Simulation summary

Pt2Zr2Te3Se5 [Pm] was studied in r²SCAN+rVV10, where its mean distance from Te to its 3 nearest neighbours equals 2.727 Å.
Within r²SCAN+D3(BJ), Hf2TaS4Te2 [Cm] is found to have a mean distance from Te to its 3 nearest neighbours of 2.890 Å.
Within r²SCAN+D3(BJ), W4TeS7 [Pm] is found to have a mean distance from Te to its 3 nearest neighbours of 2.812 Å and a mean distance from S to its 3 nearest neighbours of 2.433 Å.
Within r²SCAN+D3(BJ), Ti2Pt2S6TeSe [P1] is found to have a mean distance from Te to its 3 nearest neighbours of 2.699 Å.